Calculated properties

## amorphous HfO₂ with an unpassivated surface, top Hf atom (originally bonded to 5 O) carrying 1 OCH3 (the surface has 1 H on its O atoms), 1.19 nm² supercell
r²SCAN+rVV10 results
remark: one patch of a glass that a learned potential made
Bader charge of the Hf atom: 2.71 e
total Bader charge of the ligands: -0.62 e
outward displacement of the Hf atom: 0.22 Å
length of the Hf atom's shortest bond to the surface: 2.06 Å
number of the Hf atom's remaining bonds to the surface: 5